Calculated properties

Formula; Symmetry; Theory; Bulk modulus [GPa]
NH4Li(NH3)4PNH2S3·NH3; P-1; r²SCAN+rVV10; 15